Formula, Space group, Method, Remark, Result
Bi4SbO4Br, "C2/m, no. 12", MACE-MPA-0 (machine-learned potential), without LO-TO splitting, highest phonon wavenumber at q = 0 (without LO–TO splitting) 434 1/cm
Mo3ZrC2N2, "P-3m1, no. 164", PBEsol, -, ΔH_f -0.34 eV/atom